Q: What does BLYP give for Ti3PtCo2 (space group P4/mmm)?
A: The magnetization M is 0.19 μB/atom.